Calculated properties

1. ScZr2C3 (space group I4/mmm), neutral Sc vacancy (V_Sc), 30-atom host supercell: LDA mean outward shift of the defect site's first shell of neighbours 0.129 Å, largest shift of a host atom 0.141 Å
2. Pt2Al3 (space group P-3m1), neutral Pt vacancy (V_Pt), 30-atom host supercell: PBEsol mean outward shift of the defect site's first shell of neighbours -0.018 Å, largest shift of a host atom 0.091 Å
3. Ta3Ti2C5 (space group C2/m), neutral Ta vacancy (V_Ta) (site 1 of 2), 30-atom host supercell: PBEsol mean outward shift of the defect site's first shell of neighbours 0.055 Å, largest shift of a host atom 0.079 Å
4. Sn4SSeTe2 (space group P2/m), neutral S on the Se site (S_Se), biaxial ε∥ = -1.5%, (001) plane in the ordered lattice's basis, cell size 32 atoms: PBE mean outward shift of the defect site's first shell of neighbours -0.061 Å, largest shift of a host atom 0.078 Å
5. InGa2AsSb2 (space group P3m1), neutral As on the In site (As_In), 24-atom host supercell: PBEsol mean outward shift of the defect site's first shell of neighbours -0.004 Å, largest shift of a host atom 0.048 Å
6. CsPbBr3 (space group I4/mcm), neutral Br on the Pb site (Br_Pb), 30-atom host supercell: PBE mean outward shift of the defect site's first shell of neighbours 0.005 Å, largest shift of a host atom 0.838 Å
7. PtHg2GaPb2 (space group R-3m), neutral Pt vacancy (V_Pt), 24-atom host supercell: PBE mean outward shift of the defect site's first shell of neighbours -0.060 Å, largest shift of a host atom 0.380 Å
8. Al4SeS3 (space group P3m1), neutral Al vacancy (site 3 of 4), 32-atom cell: PBE+D3(BJ) mean outward shift of the defect site's first shell of neighbours -0.635 Å, largest shift of a host atom 1.253 Å
9. Zr3Si3N8 (space group R3), neutral Zr vacancy (V_Zr), 28-atom host supercell: PBEsol mean outward shift of the defect site's first shell of neighbours 0.047 Å, largest shift of a host atom 0.386 Å
10. MgZnAl4O8 (space group F-43m), neutral O vacancy (V_O) (next to 3 Al and 1 Zn), 28-atom host supercell: PBEsol mean outward shift of the defect site's first shell of neighbours -0.090 Å, largest shift of a host atom 0.455 Å
11. ordered Zr0.5Ti0.5C (space group R-3m), neutral Ti vacancy (V_Ti), 28-atom host supercell: PBE mean outward shift of the defect site's first shell of neighbours 0.115 Å, largest shift of a host atom 0.122 Å
12. ZnTe, neutral Zn vacancy (V_Zn), 32-atom host supercell: r²SCAN mean outward shift of the defect site's first shell of neighbours -0.151 Å, largest shift of a host atom 0.151 Å
13. VS2 (space group P63/mmc), neutral S vacancy, 24-atom cell: PBE+D3(BJ) mean outward shift of the defect site's first shell of neighbours 0.186 Å, largest shift of a host atom 0.510 Å
14. ordered Zr0.75Ti0.25N (space group Pm-3m), neutral Zr on the Ti site (Zr_Ti), 32-atom host supercell: PBE mean outward shift of the defect site's first shell of neighbours 0.045 Å, largest shift of a host atom 0.045 Å
15. SnGe2SeTe2 (space group Cm), neutral Te vacancy (V_Te) (site 2 of 2), 24-atom host supercell: r²SCAN mean outward shift of the defect site's first shell of neighbours -0.468 Å, largest shift of a host atom 2.245 Å
16. ScIn2GaO6 (space group R3), neutral In on the Ga site (In_Ga), 40-atom host supercell: PBEsol mean outward shift of the defect site's first shell of neighbours 0.120 Å, largest shift of a host atom 0.162 Å
17. TiNbC2 (space group P4/mmm), neutral Nb vacancy, 32-atom cell: PBEsol mean outward shift of the defect site's first shell of neighbours 0.033 Å, largest shift of a host atom 0.051 Å
18. CdCr2Se4 spinel, neutral Cr vacancy (V_Cr), 28-atom host supercell: PBEsol mean outward shift of the defect site's first shell of neighbours 0.074 Å, largest shift of a host atom 0.095 Å
19. RhCo (space group R-3m), neutral Co-on-Rh antisite, 32-atom cell: PBE mean outward shift of the defect site's first shell of neighbours -0.033 Å, largest shift of a host atom 0.046 Å
20. Fe4O3F5 (space group Amm2), neutral O vacancy (site 3 of 3), 24-atom cell: PBE mean outward shift of the defect site's first shell of neighbours 0.316 Å, largest shift of a host atom 0.516 Å
21. Cd3Hg2Se2Te3 (space group Cm), neutral Te on the Se site (Te_Se) (next to 4 Cd), 30-atom host supercell: PBEsol mean outward shift of the defect site's first shell of neighbours 0.133 Å, largest shift of a host atom 0.153 Å
22. ordered Ta0.5Nb0.5Co2 (space group F-43m), neutral Nb vacancy (V_Nb), 24-atom host supercell: PBEsol mean outward shift of the defect site's first shell of neighbours -0.046 Å, largest shift of a host atom 0.284 Å
23. MnFeCoSi (space group F-43m), neutral Co-on-Si antisite, 32-atom cell: LDA mean outward shift of the defect site's first shell of neighbours 0.037 Å, largest shift of a host atom 0.052 Å
24. Mg10InAs (space group Amm2), neutral Mg vacancy (V_Mg) (site 3 of 7), 36-atom host supercell: PBEsol mean outward shift of the defect site's first shell of neighbours -0.050 Å, largest shift of a host atom 0.191 Å
25. Cd4SSe2Te (space group P3m1), neutral Cd vacancy (V_Cd) (next to 3 S and 1 Se), 32-atom host supercell: PBE mean outward shift of the defect site's first shell of neighbours -0.035 Å, largest shift of a host atom 0.262 Å
26. GaAl2BAs4 (space group Cm), neutral Al vacancy (V_Al) (site 2 of 2), 32-atom host supercell: r²SCAN mean outward shift of the defect site's first shell of neighbours -0.174 Å, largest shift of a host atom 0.381 Å
27. GeBiSbTe4 (space group R3m), neutral Te on the Bi site (Te_Bi), 28-atom host supercell: rev-vdW-DF2 mean outward shift of the defect site's first shell of neighbours 0.003 Å, largest shift of a host atom 0.151 Å
28. CaV2O6 (space group C2/m), neutral O vacancy (Vac_O) (site 3 of 3), 27-atom host supercell: PBE mean outward shift of the defect site's first shell of neighbours 0.303 Å, largest shift of a host atom 0.305 Å
29. In2GaP2As (space group P3m1), neutral In on the As site (In_As), 24-atom host supercell: r²SCAN mean outward shift of the defect site's first shell of neighbours 0.118 Å, largest shift of a host atom 0.205 Å
30. TiTaRu2 (space group P4/mmm), neutral Ru on the Ta site (Ru_Ta), 32-atom host supercell: PBEsol mean outward shift of the defect site's first shell of neighbours -0.022 Å, largest shift of a host atom 0.222 Å
31. In3P2Sb (space group I-4m2), neutral In vacancy (V_In) (next to 2 P and 2 Sb), 30-atom host supercell: PBEsol mean outward shift of the defect site's first shell of neighbours -0.427 Å, largest shift of a host atom 0.670 Å
32. HfSnO4 (space group Cmmm), neutral O vacancy (V_O) (next to 2 Hf and 1 Sn), 24-atom host supercell: PBE mean outward shift of the defect site's first shell of neighbours -0.118 Å, largest shift of a host atom 0.666 Å